L12 NbRu3 by DFT-PBE → atomic volume 15 Å^3/atom